First-principles data

Q: What does PBEsol give for LaCl (P63/mmc)?
A: The electron-phonon-coupling-weighted log-average phonon energy is 14.8 meV and the twice the first moment of the Eliashberg function α²F(ω) is 71 meV².

Task: estimate the r2SCAN result for ThTeO<sub>5</sub> (C2/c).
Answer: E<sub>f</sub> -2.37 eV per atom

Q: What does r2SCAN give for RaBaN<sub>2</sub>H<sub>2</sub> (P2<sub>1</sub>/m)?
A: The volume per atom is 18.7 Å³/atom.

Q: What does HSE06 with spin-orbit coupling give for BaSb2F12 (P-1)?
A: The ΔE<sub>valley</sub> (VBM, HSE06) is 0.000 meV.